compound  symmetry  case  functional  remark  result
Sc2SbS  Pnma  (001) surface, 19.6 Å film  GGA-PBEsol  -  work function 2.36 eV
monoclinic Hf<sub>2</sub>N<sub>2</sub>O  P2<sub>1</sub>/m  -  GGA-PBEsol  -  volume 12.2 Å³ per atom
tetragonal Hf<sub>2</sub>Fe<sub>2</sub>Zn  P4/mbm  neutral zinc vacancy, supercell of 30 atoms  HSE06 hybrid DFT  -  density of states within about 0.4 eV of the Fermi level 0.569 states/eV per atom; spin polarisation near the Fermi level 14.81 %; net spin moment of the cell 25.88 μB; largest spin moment on one atom 2.779 μB
tetragonal KAg<sub>2</sub>VO<sub>4</sub>  I-42m  -  r2SCAN meta-GGA  -  energy of formation -1.64 eV per atom
In3Ga3P4As2  Pmm2  neutral In vacancy (next to 4 P), 24-atom cell  DFT-LDA  doubtful: the moment doesn't fit the electron count, so bands are partly filled on this k-mesh  net spin moment of the cell 1.158 μB; largest spin moment on one atom 0.261 μB
orthorhombic Co<sub>6</sub>Cu<sub>2</sub>AgAl<sub>6</sub>  Fmmm  -  GGA-PBEsol  -  volume 12.3 Å³ per atom
KNbO3  Pm  La substituting for K, 1 in 6  mBEEF  doubtful: it includes the strain energy of another functional's geometry  substitution energy -2.69 eV
hexagonal ScNb<sub>2</sub>B<sub>6</sub>  P6/mmm  (10-10) face, 4.6 Å slab  PET-MAD-S 1.6 (machine-learned potential)  -  surface energy 3.69 J/m²